- clean Mo(110), surface Mo atom (bonded to H and 10 Mo; 0.1 Å above the adsorbate-free surface's top heavy atom) beside intact adsorbed (3-aminopropyl)triethoxysilane, adsorbate coverage of 0.65 per nm²: r2SCAN+rVV10 bond distance R(Mo–H) 2.10 Å, shortest Mo-Mo bond distance 2.67 Å, max. Mo-Mo bond distance 3.16 Å